surface reaction SiICH2CHCH2_ads → SiCH2CHCH2_ads + I_ads on CoSi(100), Co/Si termination; optB88-vdW//rev-vdW-DF2 (remark: the same calculation in rev-vdW-DF2 missed its lab check); activation barrier from the adsorbed reactant 0.37 eV
electron-induced dipolar dissociation of gaseous InCl2Br into Cl⁻ and InClBr⁺; CCSD(T)//ωB97X-D3(BJ) (remark: not checked against measurements); thermochemical threshold energy at 0 K 8.10 eV
amorphous Si-O-C network in which 9% of the atoms are C and none are H (model stoichiometry Si42C10O64), reaction Si-O + H2 → Si-H + H-O of one molecule with one Si-O bond, at one 1.61 Å bond picked as typical, with the attacked Si bonded to 4 O, and the leaving O to 2 Si at an angle of 129° to the bond; r2SCAN+rVV10 (remark: barely checked against measurements; the glass is a bond-switching model; probably about 0.2 eV too low, to judge by coupled cluster on molecules; the attacked bond doesn't fully break); transition-state energy (relative to the free gas and the empty glass) 2.60 eV; activation barrier (from the molecule's lowest state beside the bond) 2.31 eV
Si2N2O (amorphous), reaction Si-O + H2 → Si-H + H-O of one molecule with one Si-O bond, at one 1.64 Å bond picked as typical, with the attacked Si bonded to 1 O and 3 N, and the leaving O to 2 Si at an angle of 157° to the bond; transition-state theory on r2SCAN+rVV10 (remark: not checked against measurements; a learned potential made the glass; no tunnelling or back reaction); log10 of the prefactor in s⁻¹ (including the zero-point term, 900 °C) 12.2
platinum (Pt) (Fm-3m), Cu substituting for Pt at the unstable stacking fault for 1/6[11-2] slip on (111); PBEsol on r2SCAN geometries (remark: not checked against measurements); segregation energy (on the site nearest the fault plane, negative if bound) 0.046 eV; segregation energy (on the lowest site near the fault, negative if bound) -0.015 eV
Cl abstraction from SiCl3OC(CH3)(CHC(CH3)(O))* by the Ru/Si-terminated CsCl-type RuSi(110) surface to give SiCl2OC(CH3)(CHC(CH3)(O))* and Cl*; harmonic transition-state theory on r2SCAN+rVV10//rev-vdW-DF2 (remark: the same calculation in rev-vdW-DF2 missed its lab check on barriers; a lower, chelated state may have been missed); log10 of the forward rate constant in s⁻¹ (200 °C) 4.6; log10 of the forward rate constant in s⁻¹ (300 °C) 6.0; log10 of the forward rate constant in s⁻¹ (400 °C) 6.9
amorphous SiO2 (densified), one triplet O2 molecule, at one cell's lowest site, centred 2.57 Å from the nearest atom of the undisturbed glass, closest contact O to O 2.79 Å; PBE0-D3(BJ) on r2SCAN+rVV10 geometries (remark: not checked against measurements; the glass is a bond-switching model; the search can miss sites where the gas takes an electron or reacts); solution energy (from the free gas, negative if bound) 0.03 eV
silicon carbide (SiC) (F-43m), in shear on (111) along [11-2], other stresses relaxed; DFT (r2SCAN); strain normal to the plane (at 42% shear strain) -1.0 %; strain normal to the plane (at 45.5% shear strain) -1.3 %; strain normal to the plane (at 49% shear strain) -1.7 %; strain normal to the plane (at 52.5% shear strain) -2.4 %
the reaction CHCO* → CH* + CO* on Ni(111); harmonic transition-state theory on RPBE//rev-vdW-DF2; log10 of the forward rate constant in s⁻¹ (200 °C) 10.9; log10 of the forward rate constant in s⁻¹ (300 °C) 11.4; log10 of the forward rate constant in s⁻¹ (400 °C) 11.7; log10 of the backward rate constant in s⁻¹ (300 °C, per site at unit coverages) 3.0
Si vacancy on Si-terminated W5Si3-type W5Si3(110), ideal cut; DFT-PBEsol (remark: the same calculation in r2SCAN missed its lab check on pure metals' adatoms; another, rearranged cut of this plane is lower); migration barrier (along [001]) 1.01 eV; activation energy of diffusion, formation plus migration (along [001], stoichiometric crystal at 300 °C) 1.44 eV
gaseous ReO2(NH2)⁻, doublet, anion of: amidodioxorhenium; ωB97X-D3(BJ); Hirshfeld charge on the Re atom 0.18 e; Hirshfeld charge on each O atom -0.46 e; Hirshfeld charge on the amido ligand -0.25 e; Hirshfeld spin population on the Re atom 0.84; Hirshfeld spin population on each O atom 0.04; Hirshfeld spin population on the amido ligand 0.08
Nb at a Σ = 11 (113)[1-10] symmetric tilt GB in body-centred cubic Mo, substituting for Mo 2.7 Å from the boundary plane, one solute atom per 0.99 nm²; DFT (r2SCAN) (remark: this method missed its lab check); segregation energy from a substitutional site in bulk Mo (negative if bound) -0.09 eV
HZO (HfZrO4) (Pc), complex of a N-for-O substitution and an O vacancy, polar orthorhombic phase, Hf and Zr in alternate (001) planes, charge +3, at a 3-fold site of O, C1 symmetry; DFT (r2SCAN); bond length N-O (at the defect) 1.514 Å; net spin moment 0 μB
polar orthorhombic Hf0.5Zr0.5O2(001) thin film (space group Pca2_1) with rhodium (001) top and bottom electrodes shorted together, 8 cation planes thick, ordered alloy, fcc Rh strained to fit the film, abrupt single-domain model, polarization counted from cubic fluorite; r2SCAN+rVV10 (remark: not checked against measurements); mean out-of-plane polar cation-anion offset in the bulk 0.29 Å
additional rhodium atom in the amorphous Al2O3 matrix, charge +2, mean over cells' lowest sites; DFT (r2SCAN) (remark: this method missed its lab check; a learned potential made the glass); distance from Rh to its nearest atom 2.00 Å
gaseous NiCp2⁻, doublet, rearranged, anion of: bis(cyclopentadienyl)nickel; ωB97X-D3(BJ); zero-point energy 4.472 eV